DFT results

formula, symmetry, system, functional, remark, result
AgTi2Zr3, "P4/mmm, no. 123", -, DFT (PBEsol), -, bulk modulus B0 108 GPa
AlAuTi, "P-6m2, no. 187", -, DFT (PBEsol), -, lowest ω_opt(Γ) (< 0 if imaginary) 100.7 cm⁻¹
(11-20)-oriented As2Ga3InN2 surface, "P3m1, no. 156", 3.6 Å film, HSE03, doubtful: it includes the strain energy of another functional's geometry, γ_surf -0.11 J/m2
Sc7AlN8, Pmmm, "P substituting for N (site 1 of 4), 1 in 16", hybrid DFT (HSE06), -, ΔE_sub 3.04 eV